amorphous HfO₂ with 6.7 OH per 100 Å² of surface, reaction [C2H3O2]* + HfCpCl3 → Cl* + [C2H3O2]Hf(C5H5)Cl2* (HfCpCl3 = trichloro(cyclopentadienyl)hafnium) at a full inhibitor layer of acetic acid (bound by AcOH + OH* → C2H3O2* + H2O; 6.7 per nm²), less one molecule per cell,, 1.19 nm² cell, gas at 10 Pa / transition-state theory on optB88-vdW//r2SCAN+rVV10 (remark: not checked against measurements; an unconfirmed saddle; one patch of a glass that a learned potential made; other bonds change too; the product can fall back, so it assumes a further step that takes 1 s; with estimated vibrations) / log10 of the net rate per site in s⁻¹ at 150 °C, ignoring competing reactions: -10.7 / log10 of the net rate per site in s⁻¹ at 250 °C, ignoring competing reactions: -11.1 / log10 of the net rate per site in s⁻¹ at 350 °C, ignoring competing reactions: -11.7
amorphous SiO2 with 4.1 OH per nm², reaction O-H* + Ir(MeCp)(chd) → O-Ir(chd)* + MeCpH (Ir(MeCp)(chd) = (1,3-cyclohexadiene)(methylcyclopentadienyl)iridium) at a full inhibitor layer of (dimethylamino)trimethylsilane (bound by SiMe3(NMe2) + H* → SiC3H9* + C2H7N; 2.8 per nm²), less one molecule per cell,, 1.45 nm² cell, gas at 10 Pa / transition-state theory on ωB97M-V//r2SCAN+rVV10 (remark: not checked against measurements; one patch of a glass that a learned potential made; the slab has a lower form; with estimated vibrations) / log10 of the net rate per site in s⁻¹ at 150 °C, ignoring competing reactions: -18.0 / log10 of the net rate per site in s⁻¹ at 250 °C, ignoring competing reactions: -14.8 / log10 of the net rate per site in s⁻¹ at 350 °C, ignoring competing reactions: -12.5
2×1 reconstruction of the Si₀.₅Ge₀.₅ (100) surface terminated with one hydrogen per dimerized atom, reaction Ge-H* + GeCl4 → Ge-Cl* + GeHCl3, 1.22 nm² cell, gas at 10 Pa / transition-state theory on HSE06-D3(BJ)//r2SCAN+rVV10 (remark: r2SCAN+rVV10 missed its lab check on sticking probabilities; a lower path may exist; one random arrangement of the alloy) / log10 of the net rate per site in s⁻¹ at 150 °C, ignoring competing reactions: -8.3 / log10 of the net rate per site in s⁻¹ at 250 °C, ignoring competing reactions: -6.6 / log10 of the net rate per site in s⁻¹ at 350 °C, ignoring competing reactions: -5.5 / log10 of the net rate per site in s⁻¹ at 450 °C, ignoring competing reactions: -4.6
amorphous WO3 with 4.1 OH per nm² (a model of tungsten's native oxide), carrying the product of Mo(C6H6)2 → Mo(C6H6)* + C6H6, reaction Mo(C6H6)* + H2 → MoH(C6H6)* + H* (with that H on an atom that held the fragment), 1.46 nm² cell, gas at 10 Pa / transition-state theory on optB88-vdW//r2SCAN+rVV10 (remark: not checked against measurements; a higher saddle may lie on the way; a lower path may exist; a spin crossing wasn't calculated; its electronic state is in doubt; one patch of a glass that a learned potential made; the precursor's own reaction is doubtful; the product can fall back, so it assumes a further step that takes 1 s; with estimated vibrations) / log10 of the net rate per site in s⁻¹ at 150 °C, ignoring competing reactions: -13.1 / log10 of the net rate per site in s⁻¹ at 250 °C, ignoring competing reactions: -12.3 / log10 of the net rate per site in s⁻¹ at 350 °C, ignoring competing reactions: -11.8 / log10 of the net rate per site in s⁻¹ at 450 °C, ignoring competing reactions: -11.5
adsorbate-free Ge(100) with p(2×2) dimer buckling, reaction Si3H8 → SiH2(SiH3)* + SiH3*, 1.28 nm² cell, gas at 10 Pa / transition-state theory on rev-vdW-DF2//r2SCAN+rVV10 (remark: this method missed its lab check on sticking probabilities; a lower path may exist; with estimated vibrations) / log10 of the net rate per site in s⁻¹ at 150 °C, ignoring competing reactions: -5.0 / log10 of the net rate per site in s⁻¹ at 250 °C, ignoring competing reactions: -4.2 / log10 of the net rate per site in s⁻¹ at 350 °C, ignoring competing reactions: -3.7 / log10 of the net rate per site in s⁻¹ at 450 °C, ignoring competing reactions: -3.3
clean (0001) surface of ruthenium, reaction SiH2(NEt2)2 → C8H21N2Si* + H* (by C-H scission; SiH2(NEt2)2 = bis(diethylamino)silane) at a full inhibitor layer of butanethiol (bound by BuSH → C4H9S* + ½ H2; 5.7 per nm²), less one molecule per cell,, 1.57 nm² cell, gas at 10 Pa / transition-state theory on rev-vdW-DF2//r2SCAN+rVV10 (remark: not checked against measurements; an unconfirmed saddle; assumes that the H is carried off; with estimated vibrations) / log10 of the net rate per site in s⁻¹ at 150 °C, ignoring competing reactions: -12.3 / log10 of the net rate per site in s⁻¹ at 250 °C, ignoring competing reactions: -10.6 / log10 of the net rate per site in s⁻¹ at 350 °C, ignoring competing reactions: -9.5
clean (111) surface of copper, reaction AlEt3 → C6H14Al* + H* (by C-H scission; AlEt3 = triethylaluminium) at a full inhibitor layer of aniline (bound by aniline → C6H6N* + ½ H2; 5.4 per nm²), 1.48 nm² cell, gas at 10 Pa / transition-state theory on r2SCAN+rVV10 (remark: not checked against measurements; from a constrained structure, not a true saddle; the final products' energy is unknown; with estimated vibrations) / log10 of the net rate per site in s⁻¹ at 150 °C, ignoring competing reactions: -43.0 / log10 of the net rate per site in s⁻¹ at 250 °C, ignoring competing reactions: -35.0 / log10 of the net rate per site in s⁻¹ at 350 °C, ignoring competing reactions: -29.5
bare cubic TaN(100), distorted, reaction [C4H9O3P]H* + MoCl5 → [C4H9O3P]MoCl4* + HCl at a full inhibitor layer of butylphosphonic acid (bound by BuPO3H2 → PC4H10O3* + ½ H2; 5.2 per nm²), less one molecule per cell,, 1.54 nm² cell, gas at 10 Pa / transition-state theory on r2SCAN+rVV10 (remark: not checked against measurements; a structure isn't fully relaxed; an upper limit; each molecule is taken to wait as the bound ion; from a constrained structure, not a true saddle; the adsorbed precursor is ionized, so this holds only at about one per cell; the final products' energy is unknown; the ideal slab's distortion is peculiar to this cell; the reference layer relaxed to a lower form; the true top may be higher; with estimated vibrations) / log10 of the net rate per site in s⁻¹ at 250 °C, ignoring competing reactions: -12.3 / log10 of the net rate per site in s⁻¹ at 400 °C, ignoring competing reactions: -7.3 / log10 of the net rate per site in s⁻¹ at 550 °C, ignoring competing reactions: -4.1
bare W(110), reaction Mo(NtBu)2(NMe2)2 → Mo(NtBu)2(NMe2)* + NMe2* (Mo(NtBu)2(NMe2)2 = bis(tert-butylimido)bis(dimethylamido)molybdenum) at a full inhibitor layer of butanethiol (bound by BuSH → C4H9S* + ½ H2; 6.1 per nm²), less one molecule per cell,, 1.48 nm² cell, gas at 10 Pa / transition-state theory on optB88-vdW//r2SCAN+rVV10 (remark: not checked against measurements; a surface atom is drawn up, over an unknown barrier; from a constrained structure, not a true saddle; the final products' energy is unknown; the reference layer relaxed to a lower form; with estimated vibrations) / log10 of the net rate per site in s⁻¹ at 150 °C, ignoring competing reactions: -71.4 / log10 of the net rate per site in s⁻¹ at 250 °C, ignoring competing reactions: -59.0 / log10 of the net rate per site in s⁻¹ at 350 °C, ignoring competing reactions: -50.6
clean TiN(100), reaction Mn(iPr-amd)2 → Mn(iPr-amd)* + iPr-amd* (Mn(iPr-amd)2 = bis(N,N'-diisopropylacetamidinato)manganese), 1.78 nm² cell, gas at 10 Pa / transition-state theory on r2SCAN+rVV10 (remark: this method missed its lab check on sticking probabilities; from a constrained structure, not a true saddle; the product can fall back, so it assumes a further step that takes 1 s; with estimated vibrations) / log10 of the net rate per site in s⁻¹ at 150 °C, ignoring competing reactions: 1.0 / log10 of the net rate per site in s⁻¹ at 250 °C, ignoring competing reactions: 1.5 / log10 of the net rate per site in s⁻¹ at 350 °C, ignoring competing reactions: 1.4 / log10 of the net rate per site in s⁻¹ at 450 °C, ignoring competing reactions: -0.6
clean (111) surface of platinum, reaction Ru(EtCp)(NC4H4) → Ru(NC4H4)* + EtCp* (Ru(EtCp)(NC4H4) = (ethylcyclopentadienyl)(pyrrolyl)ruthenium), 1.07 nm² cell, gas at 10 Pa / transition-state theory on rev-vdW-DF2//r2SCAN+rVV10 (remark: this method missed its lab check on sticking probabilities; a lower, reacted state exists; crowded by its periodic images; its electronic state is in doubt; with estimated vibrations) / log10 of the net rate per site in s⁻¹ at 150 °C, ignoring competing reactions: 2.4 / log10 of the net rate per site in s⁻¹ at 250 °C, ignoring competing reactions: 3.8 / log10 of the net rate per site in s⁻¹ at 350 °C, ignoring competing reactions: 3.5 / log10 of the net rate per site in s⁻¹ at 450 °C, ignoring competing reactions: 1.8
clean (111) surface of iridium, reaction MoO2Cl2 → MoO2Cl* + Cl* at a full inhibitor layer of (dimethylamino)trimethylsilane (bound by SiMe3(NMe2) → SiC5H14N* + ½ H2; 1.9 per nm²), less one molecule per cell,, 1.59 nm² cell, gas at 10 Pa / transition-state theory on rev-vdW-DF2//r2SCAN+rVV10 (remark: not checked against measurements; the product can fall back, so it assumes a further step that takes 1 s; with estimated vibrations) / log10 of the net rate per site in s⁻¹ at 250 °C, ignoring competing reactions: 1.3 / log10 of the net rate per site in s⁻¹ at 400 °C, ignoring competing reactions: 1.1 / log10 of the net rate per site in s⁻¹ at 550 °C, ignoring competing reactions: -0.7
a-MoO₃ with 4.1 OH/nm² (Mo native oxide model), reaction Ru(EtCp)2 → C14H17Ru* + H* (by C-H scission; Ru(EtCp)2 = bis(ethylcyclopentadienyl)ruthenium) at a full inhibitor layer of pyridine (bound by pyridine → C5H4N* + H*; 2.0 per nm²), 1.46 nm² cell, gas at 10 Pa / transition-state theory on HSE06-D3(BJ)//r2SCAN+rVV10 (remark: not checked against measurements; a higher saddle may lie on the way; a structure isn't fully relaxed; from a constrained structure, not a true saddle; its electronic state is in doubt; one patch of a glass that a learned potential made; the product can fall back, so it assumes a further step that takes 1 s; with estimated vibrations) / log10 of the net rate per site in s⁻¹ at 150 °C, ignoring competing reactions: -33.2 / log10 of the net rate per site in s⁻¹ at 250 °C, ignoring competing reactions: -27.0 / log10 of the net rate per site in s⁻¹ at 350 °C, ignoring competing reactions: -22.8
clean (110) surface of molybdenum, reaction [C4H9S]* + MoO2Cl2 → Cl* + [C4H9S]MoO2Cl* at a full inhibitor layer of butanethiol (bound by BuSH → C4H9S* + ½ H2; 5.9 per nm²), less one molecule per cell,, 1.54 nm² cell, gas at 10 Pa / transition-state theory on r2SCAN+rVV10 (remark: not checked against measurements; from a constrained structure, not a true saddle; the adsorbed precursor is ionized, so this holds only at about one per cell; the top may be a constrained point on the way into the layer; the top of the way in, as none of the reaction's own was located; with estimated vibrations) / log10 of the net rate per site in s⁻¹ at 250 °C, ignoring competing reactions: 0.3 / log10 of the net rate per site in s⁻¹ at 400 °C, ignoring competing reactions: 0.1 / log10 of the net rate per site in s⁻¹ at 550 °C, ignoring competing reactions: 0.1
2×1-reconstructed Si(100) with both atoms of each dimer terminated by one Cl apiece, reaction Ru(PhEt)(Et-chd) → Ru(PhEt)* + Et-chd (Ru(PhEt)(Et-chd) = (1-ethyl-1,4-cyclohexadiene)(ethylbenzene)ruthenium), 1.18 nm² cell, gas at 10 Pa / transition-state theory on HSE06-D3(BJ)//r2SCAN+rVV10 (remark: r2SCAN+rVV10 missed its lab check on sticking probabilities; a lower path may exist; a spin crossing wasn't calculated; an electron probably moves on adsorption; crowded by its periodic images; its electronic state is in doubt) / log10 of the net rate per site in s⁻¹ at 150 °C, ignoring competing reactions: -12.7 / log10 of the net rate per site in s⁻¹ at 250 °C, ignoring competing reactions: -10.4 / log10 of the net rate per site in s⁻¹ at 350 °C, ignoring competing reactions: -8.7 / log10 of the net rate per site in s⁻¹ at 450 °C, ignoring competing reactions: -7.5
model Ru native oxide: disordered RuO₂ overlayer on Ru(0001), 3.8 OH per nm², reaction Ru(EtCp)2 → C14H17Ru* + H* (by C-H scission; Ru(EtCp)2 = bis(ethylcyclopentadienyl)ruthenium) at a full inhibitor layer of butylphosphonic acid (bound by BuPO3H2 + OH* → PC4H10O3* + H2O; 3.8 per nm²), 1.57 nm² cell, gas at 10 Pa / transition-state theory on r2SCAN+rVV10 (remark: not checked against measurements; one patch of a glass that a learned potential made; the product can fall back, so it assumes a further step that takes 1 s; with estimated vibrations) / log10 of the net rate per site in s⁻¹ at 150 °C, ignoring competing reactions: -27.5 / log10 of the net rate per site in s⁻¹ at 250 °C, ignoring competing reactions: -25.0 / log10 of the net rate per site in s⁻¹ at 350 °C, ignoring competing reactions: -23.3
bare tetragonal W₂N(001) (β-Mo₂N structure type), reaction MoCl5 → MoCl3* + Cl* + Cl* (in which further bonds part too), 1.46 nm² cell, gas at 10 Pa / transition-state theory on rev-vdW-DF2//r2SCAN+rVV10 (remark: this method missed its lab check on sticking probabilities; its electronic state is in doubt; other bonds change too; the product can fall back, so it assumes a further step that takes 1 s; the slab has a lower form) / log10 of the net rate per site in s⁻¹ at 150 °C, ignoring competing reactions: 4.0 / log10 of the net rate per site in s⁻¹ at 250 °C, ignoring competing reactions: 3.6 / log10 of the net rate per site in s⁻¹ at 350 °C, ignoring competing reactions: 3.2 / log10 of the net rate per site in s⁻¹ at 450 °C, ignoring competing reactions: 2.9
hydroxylated monoclinic ZrO₂(1̄11), with 4.5 bridging OH per nm², carrying the product of O-H* + MoO₂Br₂ → O-MoO₂Br* + HBr, reaction MoO2Br* + H2 → MoHO2* + HBr, 1.33 nm² cell, gas at 10 Pa / transition-state theory on ωB97M-V//r2SCAN+rVV10 (remark: not checked against measurements; the adsorbed and transition states count from slightly different forms of the surface; the reference surface relaxed to a lower form) / log10 of the net rate per site in s⁻¹ at 150 °C, ignoring competing reactions: -17.2 / log10 of the net rate per site in s⁻¹ at 250 °C, ignoring competing reactions: -13.4 / log10 of the net rate per site in s⁻¹ at 350 °C, ignoring competing reactions: -10.8 / log10 of the net rate per site in s⁻¹ at 450 °C, ignoring competing reactions: -9.0
H-terminated 4H-SiC(0001) (one H per surface Si atom), reaction Si-H* + MoF6 → Si-F* + MoHF5, 0.98 nm² cell, gas at 10 Pa / transition-state theory on rev-vdW-DF2//r2SCAN+rVV10 (remark: this method missed its lab check on sticking probabilities; an electron probably moves on adsorption; on the hexagonally stacked one of this polytype's two terraces) / log10 of the net rate per site in s⁻¹ at 150 °C, ignoring competing reactions: -14.6 / log10 of the net rate per site in s⁻¹ at 250 °C, ignoring competing reactions: -11.8 / log10 of the net rate per site in s⁻¹ at 350 °C, ignoring competing reactions: -9.9 / log10 of the net rate per site in s⁻¹ at 450 °C, ignoring competing reactions: -8.5
Cu2O(100) with 5.6 bridging OH per nm² (a model of copper's native oxide), carrying the product of Mo(cht)(CO)3 → Mo(cht)(CO)2* + CO, reaction Mo(cht)(CO)2* + H2 → Mo(cht)(CO)2(H2) (which leaves the surface), 1.43 nm² cell, gas at 10 Pa / transition-state theory on HSE06-D3(BJ)//r2SCAN+rVV10 (remark: not checked against measurements; the reference surface relaxed to a lower form) / log10 of the net rate per site in s⁻¹ at 150 °C, ignoring competing reactions: -6.1 / log10 of the net rate per site in s⁻¹ at 250 °C, ignoring competing reactions: -4.2 / log10 of the net rate per site in s⁻¹ at 350 °C, ignoring competing reactions: -2.8 / log10 of the net rate per site in s⁻¹ at 450 °C, ignoring competing reactions: -1.9
amorphous Al₂O₃ with 7.2 OH per 100 Å² of surface, reaction O-[C3H9Si]* + InCp → O-In* + [C3H9Si]C5H5 (InCp = (cyclopentadienyl)indium) at a full inhibitor layer of (dimethylamino)trimethylsilane (bound by SiMe3(NMe2) + H* → SiC3H9* + C2H7N; 2.7 per nm²), less one molecule per cell,, 1.11 nm² cell, gas at 10 Pa / transition-state theory on HSE06-D3(BJ)//r2SCAN+rVV10 (remark: not checked against measurements; one patch of a glass that a learned potential made; the slab has a lower form; with estimated vibrations) / log10 of the net rate per site in s⁻¹ at 150 °C, ignoring competing reactions: -17.7 / log10 of the net rate per site in s⁻¹ at 250 °C, ignoring competing reactions: -14.3 / log10 of the net rate per site in s⁻¹ at 350 °C, ignoring competing reactions: -11.9
amorphous InGaZnO4 with 6.9 OH per nm², reaction MoF6 → MoF5* + F* (with one of the surface's O pulled off it and onto the Mo), 1.16 nm² cell, gas at 10 Pa / transition-state theory on optB88-vdW//r2SCAN+rVV10 (remark: r2SCAN+rVV10 missed its lab check on sticking probabilities; a lower, reacted state exists; an approximate top, which may be no true saddle; includes a rearrangement of the surface; one patch of a glass that a learned potential made; other bonds change too; the product can fall back, so it assumes a further step that takes 1 s; the saddle covers only part of the step; the saddle may be that of another motion; the slab has a lower form; with estimated vibrations) / log10 of the net rate per site in s⁻¹ at 150 °C, ignoring competing reactions: 2.4 / log10 of the net rate per site in s⁻¹ at 250 °C, ignoring competing reactions: 2.2 / log10 of the net rate per site in s⁻¹ at 350 °C, ignoring competing reactions: 2.1 / log10 of the net rate per site in s⁻¹ at 450 °C, ignoring competing reactions: 1.3
bare NiAl(110), reaction MoO2Cl2 → MoO2Cl* + Cl* at a full inhibitor layer of butanethiol (bound by BuSH → C4H9S* + ½ H2; 6.5 per nm²), 0.92 nm² cell, gas at 10 Pa / transition-state theory on optB88-vdW//r2SCAN+rVV10 (remark: not checked against measurements; a product has no bond to the surface, and might desorb; an inhibitor lifts off the surface, over an unknown barrier; from a constrained structure, not a true saddle; includes a rearrangement of the surface; the inhibitors move aside, over an unknown barrier; the product can fall back, so it assumes a further step that takes 1 s; the top may be a constrained point on the way into the layer; with estimated vibrations) / log10 of the net rate per site in s⁻¹ at 250 °C, ignoring competing reactions: -5.8 / log10 of the net rate per site in s⁻¹ at 400 °C, ignoring competing reactions: -6.8 / log10 of the net rate per site in s⁻¹ at 550 °C, ignoring competing reactions: -8.0
adsorbate-free (010) face of NiSi (Miller indices referred to the Pnma cell with b shortest), reaction C5H14NSi* → CH2* + C4H12NSi* at a full inhibitor layer of (dimethylamino)trimethylsilane (bound by SiMe3(NMe2) → SiC5H14N* + ½ H2; 0.9 per nm²), 1.13 nm² cell / transition-state theory on optB88-vdW//r2SCAN+rVV10 (remark: r2SCAN+rVV10 missed its lab check on layers' densities and losses; faster ways of decomposing weren't searched; the product can fall back, so it assumes a further step that takes 1 s; the products may lie far above their lowest places; the slab has a lower form; with estimated vibrations) / log10 of the net rate per site in s⁻¹ at 150 °C, ignoring competing reactions: -10.9 / log10 of the net rate per site in s⁻¹ at 250 °C, ignoring competing reactions: -8.9 / log10 of the net rate per site in s⁻¹ at 350 °C, ignoring competing reactions: -7.5 / log10 of the net rate per site in s⁻¹ at 450 °C, ignoring competing reactions: -6.5
β-Si3N4(0001) with 6.0 Si-H and 6.0 NH per nm², reaction Si-H* + HfCp(NMe2)3 → Si-NMe2* + HfH(C5H5)(NMe2)2 (HfCp(NMe2)3 = (cyclopentadienyl)tris(dimethylamido)hafnium), 1.50 nm² cell, gas at 10 Pa / transition-state theory on ωB97M-V//r2SCAN+rVV10 (remark: r2SCAN+rVV10 missed its lab check on sticking probabilities; with estimated vibrations) / log10 of the net rate per site in s⁻¹ at 150 °C, ignoring competing reactions: -14.7 / log10 of the net rate per site in s⁻¹ at 250 °C, ignoring competing reactions: -13.0 / log10 of the net rate per site in s⁻¹ at 350 °C, ignoring competing reactions: -11.8 / log10 of the net rate per site in s⁻¹ at 450 °C, ignoring competing reactions: -11.0